## AuFeSi2 (C222_1, orthorhombic)
r²SCAN results
largest local moment: 1.82 μ_B
saturation magnetization: 0.00 T
magnitude of the spin polarisation of the Fermi-level density of states: 0.00 %
energy gain of the FM state over the most stable alternative spin configuration: -47 meV per magnetic atom

## Ca2TbCr3Te4 (P4mm)
r²SCAN results
remark: 4f moments left out; the magnetic order is undecided
largest local moment: 4.11 μ_B
saturation magnetization: 0.22 T
magnitude of the spin polarisation of the Fermi-level density of states: 29 %
energy gain of the FM state over the most stable alternative spin configuration: -309 meV per magnetic atom

## WCrF7 (P-1, triclinic)
r²SCAN+U+rVV10 results
largest local moment: 2.44 μ_B
saturation magnetization: 0.00 T
energy gain of the FM state over the most stable alternative spin configuration: -7 meV per magnetic atom

## BiFeO4 (P2/c)
r²SCAN+U results
largest local moment: 3.97 μ_B
saturation magnetization: 0.00 T
energy gain of the FM state over the most stable alternative spin configuration: -64 meV per magnetic atom

## Zr4VMn6Si (P-3m1)
r²SCAN results
largest local moment: 3.19 μ_B
saturation magnetization: 0.69 T
magnitude of the spin polarisation of the Fermi-level density of states: 40 %

## manganese monoarsenide (R-3m, rhombohedral)
r²SCAN results
largest local moment: 3.94 μ_B
saturation magnetization: 1.27 T
magnitude of the spin polarisation of the Fermi-level density of states: 22 %
energy gain of the FM state over the most stable alternative spin configuration: 47 meV per magnetic atom
measured: MnAs (NiAs type, P63/mmc): ordered moment 3.4 μB (for Mn); MnAs (P63/mmc): saturation magnetisation 1.09 T (low temperature, T to 0 K)

## antiperovskite manganese nickel nitride (Pm-3m, cubic)
r²SCAN results
largest local moment: 3.08 μ_B
saturation magnetization: 0.00 T
magnitude of the spin polarisation of the Fermi-level density of states: 0.00 %
energy gain of the FM state over the most stable alternative spin configuration: -42 meV per magnetic atom

## Cu2SiO3(SeO3) (C2)
r²SCAN+rVV10 results
remark: the magnetic order is undecided
largest local moment: 0.68 μ_B
saturation magnetization: 0.20 T
energy gain of the FM state over the most stable alternative spin configuration: 0.0 meV per magnetic atom

## Mn2ZnSiS5 (Cmm2, orthorhombic)
r²SCAN+rVV10 results
largest local moment: 4.10 μ_B
saturation magnetization: 0.00 T
energy gain of the FM state over the most stable alternative spin configuration: -125 meV per magnetic atom

## Fe2AgGe (P-3)
r²SCAN results
remark: the magnetic order is undecided
largest local moment: 2.64 μ_B
saturation magnetization: 1.00 T
magnitude of the spin polarisation of the Fermi-level density of states: 19 %
energy gain of the FM state over the most stable alternative spin configuration: 0.0 meV per magnetic atom

## Al3CO2 (P3)
r²SCAN+rVV10 results
remark: the magnetic order is undecided
largest local moment: 0.05 μ_B
magnitude of the spin polarisation of the Fermi-level density of states: 26 %

## Fe8MgLuB2 (P6/mmm, hexagonal)
r²SCAN results
largest local moment: 2.84 μ_B
saturation magnetization: 1.37 T
magnitude of the spin polarisation of the Fermi-level density of states: 14 %
energy gain of the FM state over the most stable alternative spin configuration: 65 meV per magnetic atom

## Ba3CS (C2, monoclinic)
r²SCAN results
remark: the magnetic order is undecided
largest local moment: 0.08 μ_B
saturation magnetization: 0.02 T
magnitude of the spin polarisation of the Fermi-level density of states: 11 %

## RuAu2O5 (Pmmm, orthorhombic)
r²SCAN results
largest local moment: 0.75 μ_B
saturation magnetization: 0.00 T
magnitude of the spin polarisation of the Fermi-level density of states: 0.00 %
energy gain of the FM state over the most stable alternative spin configuration: -62 meV per magnetic atom

## Sr6O14 (P2_1/c, monoclinic)
r²SCAN results
remark: the magnetic order is undecided
largest local moment: 0.58 μ_B
saturation magnetization: 0.00 T
energy gain of the FM state over the most stable alternative spin configuration: -1 meV per magnetic atom

## FeMnF6 (C2/c, monoclinic)
r²SCAN+U results
largest local moment: 4.08 μ_B
saturation magnetization: 0.00 T
energy gain of the FM state over the most stable alternative spin configuration: -61 meV per magnetic atom

## Nb2CrO6 (P4_2/mnm, tetragonal)
r²SCANh results
largest local moment: 2.45 μ_B
saturation magnetization: 0.00 T
energy gain of the FM state over the most stable alternative spin configuration: -4 meV per magnetic atom

## AlMn3Si2 (P4mm, tetragonal)
r²SCAN results
remark: the magnetic order is undecided
largest local moment: 3.59 μ_B
saturation magnetization: 0.00 T
magnitude of the spin polarisation of the Fermi-level density of states: 0.00 %
energy gain of the FM state over the most stable alternative spin configuration: -1.2 meV per magnetic atom

## Cr3LaAs3 (C2/c, monoclinic)
r²SCAN+rVV10 results
largest local moment: 3.09 μ_B
saturation magnetization: 0.00 T
magnitude of the spin polarisation of the Fermi-level density of states: 0.00 %

## W3O5 (Pnma, orthorhombic)
HSE06 results
largest local moment: 0.40 μ_B
saturation magnetization: 0.00 T
energy gain of the FM state over the most stable alternative spin configuration: -15 meV per magnetic atom

## Nb4TiTe2S6 (P6_3/mmc, hexagonal)
r²SCAN results
largest local moment: 0.71 μ_B
saturation magnetization: 0.00 T
magnitude of the spin polarisation of the Fermi-level density of states: 0.00 %
energy gain of the FM state over the most stable alternative spin configuration: -50.2 meV per magnetic atom

## FeP3N6 (C2, monoclinic)
r²SCAN+rVV10 results
largest local moment: 3.70 μ_B
saturation magnetization: 0.00 T
energy gain of the FM state over the most stable alternative spin configuration: -38 meV per magnetic atom

## Ir2SnO7 (P2_1/c, monoclinic)
r²SCAN+rVV10 results
largest local moment: 0.72 μ_B
saturation magnetization: 0.00 T
energy gain of the FM state over the most stable alternative spin configuration: -57 meV per magnetic atom

## GaIr2OsMn4 (Pmm2, orthorhombic)
r²SCAN results
largest local moment: 3.69 μ_B
saturation magnetization: 0.84 T
magnitude of the spin polarisation of the Fermi-level density of states: 24 %
energy gain of the FM state over the most stable alternative spin configuration: -207 meV per magnetic atom